NaTi5Se8 in C2/m, neutral Se vacancy (site 3 of 4), 28-atom cell, from the pure elements by MACE-MPA-0 (machine-learned potential) → formation energy 2.96 eV
CuSbSe3Sn(1 0 0) slab in P21/m, 8.1 Å film by PBEsol → mean distance to the nearest neighbour 2.587 Å, distance between the film's outermost nuclei 6.466 Å, shortest distance between two atoms 2.441 Å
kesterite Cu2S4SnZn, Ca substituting for Zn, 1 in 4 by r2SCAN → lattice constant a 5.445 Å, lattice constant c 11.02 Å, mean distance from the doped site to its 4 nearest neighbours 2.642 Å, change in volume per atom 3.008 %
VNb2TaO8 in Imm2, (010) surface, 10.2 Å film by HSE06 (remark: not the ground state; doubtful: it includes the strain energy of another functional's geometry) → surface energy 0.55 J/m²
CoO4V in C2/m, Ti substituting for vanadium, 1 in 6 by HSE06 → substitution energy -0.05 eV
FeNi3 in P4/mmm by BEEF-vdW → density of states within about 0.2 eV of the Fermi level 1.149 states/eV per atom, mean Fermi velocity 2.780 10⁵ m/s, spin polarisation near the Fermi level -70.60 %, largest spin moment on one atom 2.625 μB; vs experiment: FeNi3 (phase not stated): ordered moment = 2.91 μB (for Fe)
LaZnNiGe2 in I-4m2, (100) surface, 4.1 Å film by HSE06 → density of states within about 0.2 eV of the Fermi level 0.265 states/eV per atom
Zn2GaPN4 in I-4, (100) surface, 11.1 Å film by r2SCAN → surface energy 2.94 J/m²
Ca2SrZn3 in P4/mmm by MACE-MPA-0 (machine-learned potential) → lowest optical phonon at the zone centre (negative if imaginary) 60.36 cm⁻¹
B-type O3Y2, Se substituting for O (site 5 of 5), 1 in 18 by r2SCAN → substitution energy 4.48 eV
AuBi2In8(0 0 1) slab in C2/m, 14.5 Å film by r2SCAN → computed band gap 0.00 eV
CNb3Sn in Cmcm by r2SCAN → volume 16.3 Å³ per atom
InAu7Ge2 in I4/mmm, (100) surface, 4.3 Å film by PBEsol (remark: doubtful: the cells may differ in a second way, such as a distortion that only some of them made, so their differences needn't come from the stated change) → surface energy 0.75 J/m²
cubic La2O3 in Ia-3, Sr substituting for La (site 1 of 2), 1 in 16 by r2SCAN (remark: doubtful) → net spin moment of the cell 0.542 μB, largest spin moment on one atom 0.048 μB
Sr4IrO6 in R-3c, Se substituting for O, 1 in 24 by r2SCAN+D3(BJ)-ATM (remark: doubtful: it includes the strain energy of another functional's geometry) → substitution energy 3.15 eV
MgPtRh2 in P4/mmm, Cd substituting for Mg, 1 in 8 by r2SCAN → lattice constant a 3.880 Å, lattice constant c 3.884 Å, mean distance from the doped site to its 12 nearest neighbours 2.773 Å, change in volume per atom 0.715 %